Computed values

ordered Mg0.5Zn0.5O (Pmc21), Au interstitial defect (Au_i), chemically ordered alloy by r2SCAN -> d_min(Au–O), q = +2 1.98 Å, d_min(Au–O), q = +1 1.98 Å